Compound & Space group & Method & Remark & E_mix (ref. Pt6Ge2Si and Pt6Ta2Si, both P-6) [meV atom⁻¹] \\
\hline
Pt6TaGeSi & P-6 & WC & doubtful: it includes the strain energy of another functional's geometry & 45.24 \\